We ran PET-OMat-S (machine-learned potential) on ZrTiCo₂Sb₂ [P4̄m2, tetragonal] and found that its energy of mixing from TiCoSb and ZrCoSb in the F-43m structure is 15.57 meV/atom.
We ran PBEsol on AlPb3 [Pm-3m] and found that its longitudinal speed of sound in a polycrystal is 2.474 km/s, its transverse speed of sound in a polycrystal is 0.963 km/s and its elastic Debye temperature is 107.5 K.
When Cl substituting for S in 2H-MoS2 [P63/mmc] (under +1.5% of biaxial strain in the (0001) plane, 1 in 16) is calculated with LDA (remark: doubtful: it includes the strain energy of another functional's geometry), the substitution energy is 0.97 eV.
When SnSiO₄ [Cmmm, orthorhombic] is calculated with HSE06, the computed widest gap near the Fermi level is 4.107 eV and the computed gap between filled and empty levels is 4.107 eV.
We ran r2SCAN+rVV10 on a sheet of Sb4S3Se3 (remark: doubtful: it includes the strain energy of another functional's geometry) and found that its formation energy is -0.25 eV per atom.
We ran PBEsol on the (110) surface plane of TiRhCoAl [P4mm, tetragonal] (4.2 Å thick layer) and found that its work function is 4.65 eV.
We ran LDA on a neutral interstitial Cu atom (Cuᵢ) in Cd₂HgZn₃Te₆ [P3m1, trigonal] (36-atom supercell) and found that its computed widest gap near the Fermi level is 0.253 eV and its computed gap between filled and empty levels is 0.000 eV.
When B₄AlSb₂As₃ [Imm2, orthorhombic] is calculated with PBE, the mean electron effective mass is 0.33 electron masses.
We ran LDA on WSiGe [Pmmn, orthorhombic] and found that its computed band gap is 0.00 eV.
When Ag substituting for Zn (site 2 of 3) in 6H-ZnS [P63mc] (1 in 18) is calculated with HSE06+D3(BJ) (remark: doubtful), the net spin moment of the cell is 0.000 μB and the largest spin moment on one atom is 0.000 μB.
We ran PBE+D3 on Cl substituting for Te (6-fold site) in Sb2SeTe2 [C2/m] (1 in 12) (remark: doubtful: it includes the strain energy of another functional's geometry) and found that its substitution energy is -0.59 eV.
We ran EAM (force field) on Cu₅Al [C2/m, monoclinic] and found that its bulk modulus is 144 GPa.
When CdMnSe₂ [Cm, monoclinic] is calculated with r2SCAN, the largest spin moment on one atom is 4.306 μB.
We ran PBE+D3(BJ) on a free-standing 2D crystal of HfSeTe [P3m1, trigonal] (2-layer) and found that its mean distance to the nearest neighbour is 2.735 Å, its height between the outermost atoms is 9.768 Å and its mean spacing of the layers is 6.394 Å.
When the (0001) surface plane of corundum-type Ti₂O₃ (9.3 Å thick layer) is calculated with PBEsol, the work function is 3.20 eV. Experimentally, Ti2O3 (R-3c) has a work function of 3.9 eV (single crystal, (10-12) face, UHV cleaved).
When B4SbP3 [P-43m] is calculated with B3LYP, the computed band gap is 2.36 eV.
When Li₃AgPCl [R3m, rhombohedral] is calculated with PBEsol, the lattice constant a is 7.088 Å, the lattice constant c is 8.106 Å, the density is 2.756 g/cm³, the mean distance to the nearest neighbour is 2.358 Å and the shortest distance between two atoms is 2.330 Å.
We ran HSE06 on the (101) surface plane of bct C [I4/mmm, tetragonal] (H-terminated 4.3 Å slab) and found that its computed band gap is 3.48 eV. As measured, bulk C (phase not stated) has a band gap of 5.33 eV (insulating carbon (diamond)).
We ran r2SCAN on SnSiGe₂ [P3m1, trigonal] (remark: doubtful: it includes the strain energy of another functional's geometry) and found that its formation energy is 0.10 eV per atom.
We ran HSE06@PBE on the (112̄0) surface plane of KNaF₂ [R3̄m, rhombohedral] (5.2 Å thick layer) and found that its electron affinity is 0.98 eV.
We ran PBE on LaYTa2O8 [P2] and found that its bulk modulus is 127 GPa.
When ZnGa₂O₄ [I4₁/amd, tetragonal] is calculated with PBEsol, the lattice constant a is 5.906 Å and the lattice constant c is 8.350 Å.
When a free-standing 2D crystal of MoSeTe [Pnma, orthorhombic] (3-layer) is calculated with r2SCAN+D3(BJ), the cleavage energy is 0.43 J/m².
When a free-standing 2D crystal of LiSbSe₂ (at an in-plane biaxial strain of +1%) is calculated with PBE+D3, the ionization potential is 4.88 eV.
When the (010) surface of GaAl3As3Sb [Cm] (10.2 Å film) is calculated with PBE+D3(BJ), the electron affinity is 4.47 eV.
We ran PBE+D3(BJ) on a neutral interstitial H atom (Hᵢ) in Ga₄Se₃S [P3m1, trigonal] ((0001)-oriented, in-plane biaxial strain of +2%, supercell size 32 atoms) and found that its largest shift of a host atom is 0.530 Å.
We ran HSE06+D3(BJ) on a neutral Cd vacancy (site 1 of 2) in MgCd2Zn3O6 [Cm] (36-atom cell) and found that its computed widest gap near the Fermi level is 1.191 eV, its computed gap between filled and empty levels is 0.154 eV, its net spin moment of the cell is 2 μB and its largest spin moment on one atom is 0.605 μB.
We ran r2SCAN on PbCd4S5 [C2/m] and found that its shortest distance between two atoms is 2.674 Å.
We ran PBEsol on the (110) surface plane of HfZrO₄ [I4₁/a, tetragonal] (3.6 Å thick layer) and found that its ionization potential is 6.13 eV.
We ran SevenNet-0+D3(BJ) (machine-learned potential) on the (110) surface plane of zinc-blende MgSe (6.3 Å thick layer) and found that its surface energy is 0.72 J/m².
We ran PBEsol on the (100) surface plane of PtNi₅ [C2/m, monoclinic] (12.2 Å thick layer) and found that its work function is 5.22 eV.
We ran SevenNet-0 (machine-learned potential) on a B dopant on a Si site (B_{Si}) (site 1 of 4) in GeSi₂N₄ [Pm, monoclinic] (1 in every 8 substituted) and found that its substitution energy is 2.38 eV.